Calculated properties

A Ga atom (bonded to 4 O; 3.92 Å from the defect) at an O vacancy (charge 0; the missing O was bonded to 4 Zn; nearest metals Zn at 1.6 Å, Zn at 1.8 Å, Zn at 1.8 Å, Zn at 2.9 Å and Zn at 3.1 Å) in amorphous indium gallium zinc oxide with an atomic ratio of In:Ga:Zn = 1:3:6 was studied in r²SCAN (remark: not checked against measurements; a learned potential made the glass; with the core hole its sign may differ), where its initial-state Ga 1s core-level shift (CLS) from the mean Ga binding energy in the defect-free film equals -0.26 eV and its Ga 1s BE shift (initial state only, same atom, defective minus pristine) equals 0.01 eV.
A Ga atom (bonded to 4 O; 3.86 Å from the defect) at an O vacancy (charge +2; the missing O was bonded to 1 Ga and 3 Zn; nearest metals Ga at 2.1 Å, Zn at 2.7 Å, Zn at 2.8 Å, Zn at 2.9 Å and Ga at 3.2 Å) in Ga-Zn-O in the amorphous phase (Ga:Zn at. ratio 1:1) was studied in r²SCAN (remark: not checked against measurements; a learned potential made the glass; includes a lasting rearrangement of the glass; without the cell's charged background, about 0.2 eV higher per unit of positive charge; with the core hole its sign may differ), where its initial-state Ga 1s core-level shift (CLS) from the mean Ga binding energy in the defect-free film equals 0.36 eV and its Ga 1s BE shift (initial state only, same atom, defective minus pristine) equals -0.06 eV.